Formula & Symmetry & Case & Functional & Surface formation energy [J/m^2] \\
\hline
Ti$_{3}$SiN & Cmcm, #63 & (130) slab & DFT-r2SCAN & 1.9 \\
Mg4Ag5Cd & P4/mmm & (001) surface & DFT-r2SCAN & 1.0 \\
GaHg$_{2}$CuSe$_{4}$ & I$\bar{4}$, #82 & (102) slab & DFT-r2SCAN & 0.3 \\
CrIn$_{7}$Cu$_{8}$Se$_{8}$S$_{8}$ & C2, #5 & (041) slab & DFT-r2SCAN & 0.5 \\
SnHf$_{2}$C MAX phase & - & (10$\bar{1}$1) slab & DFT-PBEsol & 2.0 \\
SnCs$_{2}$P$_{2}$ & Ibam, #72 & (010) slab & r2SCAN+rVV10 & 0.2 \\
InSb$_{3}$Se$_{6}$ & P2$_{1}$/m, #11 & (001) slab & r2SCAN+rVV10 & 0.2 \\
SnGa$_{5}$Sb$_{3}$Te & P1, #1 & (03$\bar{1}$) slab & r2SCAN+rVV10 & 0.7 \\
W$_{7}$Nb & P4/mmm, #123 & (102) slab & DFT-r2SCAN & 3.6 \\
VCdCuO$_{4}$ & Cmcm, #63 & (100) slab & DFT-r2SCAN & 0.7 \\
Pt$_{2}$LuB & P6$_{2}$22, #180 & (11$\bar{2}$2) slab & DFT-r2SCAN & 1.9 \\
PdSc$_{2}$Ge & P2$_{1}$/m, #11 & (100) slab & DFT-r2SCAN & 1.1 \\